In1 Sn2 Te3 (P-3m1, #164) by PET-OMAD-S (machine-learned potential) -> mean atomic volume 30.3 A^3/atom
Ba2 O4 Pb1 Sr1 (Cmmm, #65) by LDA -> mean atomic volume 18.4 A^3/atom
Al2 As3 B1 (Imm2, #44) by r2SCAN -> mean atomic volume 19.6 A^3/atom
Mn1 Ni1 Sn1 (F-43m, #216) by SevenNet-0 (machine-learned potential) -> mean atomic volume 17.1 A^3/atom